HfTiN2 (C2), +2.4% biaxial strain in the (001) plane by r2SCAN → computed band gap 0.0 eV
tetragonal RbKNb2O6 (P4/mmm), -0.8% uniaxial deformation along [001] by SevenNet-l3i5 (machine-learned potential) → strain energy 0.961 meV/atom, uniaxial stress (tension positive) -2.865 GPa
rhombohedral Ga4Cl7 (R-3m), P = 2 GPa by PBEsol → V/N 23 A^3/atom
monoclinic Hf2TaNb2C5 (C2/m), shear strain of +2.25% between the [100] and [010] directions by r2SCAN → nearest-neighbor distance averaged over all atoms 2.235 Å, minimum first-shell distance around Ta 2.218 Å, longest center-to-vertex distance in the Ta coordination polyhedron 2.262 Å